Simulation summary

- bare TiN(100) versus amorphous Al2O3 with 7.2 OH per nm², initial uptake of bis(ethylbenzene)molybdenum after the inhibitor 3-hexyne (100 Pa; a layer with a one-molecule gap in each cell wherever it stays), precursor at 10 Pa: transition-state theory on rev-vdW-DF2//r2SCAN+rVV10 (no better than guessing on published processes) (remark: this method missed its lab check on sticking probabilities; first steps on ideal surfaces, not a film's selectivity; one patch of a glass that a learned potential made; the slab has a lower form; this approach missed its lab check on selectivity; uptake on Al2O3 may be too low; uptake on TiN(100) is rough) orders of magnitude in uptake-rate ratio, TiN(100) over Al2O3, at 150 °C 5.6